Simulation summary

the aqueous cleavage of the Zr-N bond of Zr(OH)3-NH2 (a cluster model of the oxidised surface of a nitride of Zr) by OH⁻, 3 further explicit waters, etchant at 1 mol/L, hydrolysis by B3LYP-D4/C-PCM (remark: this method missed its lab check; the metal has fewer neighbors than in many solids, so may react far more easily than its film; the metal may hold too few waters; ωB97M-V's barriers on metals are below measured ones) → Gibbs energy rise at 25 °C (between the two points that set ωB97M-V's barrier) 42.5 kJ/mol
Mo₂C in Pbcn, orthorhombic, Hᵢ migration, at the highest-energy saddle point for 3D diffusion, H coordinated by 4 Mo and 3 C by r2SCAN meta-GGA → vibrational energy ħω of H in the fixed host (lower of two modes across the path) 178 meV, vibrational energy ħω of H in the fixed host (higher of two modes across the path) 231 meV
chlorinated m-HfO₂(-111) (2.3 terminal Cl/nm², 6.9 bridging Cl/nm²), reaction Cl* + BuSH → SBu* + HCl (BuSH = butanethiol), 1.31 nm² of surface per supercell by ωB97M-V//r2SCAN+rVV10 (remark: r2SCAN+rVV10 missed its lab check on barriers; includes the strain of a crowded layer) → activation barrier (from the adsorbed state) 1.91 eV, transition-state energy (relative to the separated reactants) 1.31 eV
reaction MoO₂Br₂* + B* → MoO₂Br* + BBr* on the Mo(111) surface by rev-vdW-DF2 (remark: this method missed its lab check; only an estimate, as no saddle converged; a reactant or product has no intact minimum) → activation barrier from the separately adsorbed reactants 0.90 eV